Computed values

* Cs2Li2TiTe4 (C222): GGA-PBEsol lowest Γ-point phonon frequency excluding acoustic modes (imaginary reported as negative) 25.73 cm^-1